Ge2 Mo1 O6 Si1, 2D form; MACE-MPA-0 (machine-learned potential) (remark: doubtful: the cell and its end members may not have kept one structure); energy of mixing from GeMoO3 and GeSiO3 as such sheets: 42.87 meV/atom